First-principles data

- intermetallic TaV₅W₄ (space group P4/mmm, tetragonal): PET-MAD-S 1.6 (machine-learned potential) V/N 14.9 Å^3/atom
- Cd₄SSe₆Te₃Zn₆ (space group Pm, monoclinic): Stillinger-Weber (force field) Voigt–Reuss–Hill shear modulus 28.79 GPa, Hill-averaged Young's modulus 75.10 GPa, maximum phonon frequency at Γ (simulation cell) 406.8 cm⁻¹, ΔE_mix vs. R3m Cd₂Zn₃S₂Se₃ and R3m Cd₂Zn₃Te₂Se₃ 11.62 meV/atom, isotropic Poisson ratio (VRH) 0.305, speed of sound (longitudinal, polycrystalline) 4.301 km/s
- MgNi2In (space group P63/mmc), (10-10) surface, 3.7 Å film: HSE06 hybrid DFT average DOS within approximately ±0.2 eV of the Fermi level 0.548 states/eV per atom
- potassium iodide KI₂ (space group C2/m, monoclinic): DFT (PBEsol) m_e* 0.57 mₑ